Computed values

Ti5Co6Cu [Immm, #71] was studied in EAM (force field) (remark: doubtful: it relaxed to a cell whose proportions differ from the given one's by over 8%), where its bulk modulus equals 141 GPa.
Pb substituting for Al in ScTiCu4GaAl [P4/mmm] (1 in 4) was studied in PBEsol, where its density of states N(E) averaged over approximately E_F ± 0.4 eV equals 0.325 states/eV per atom.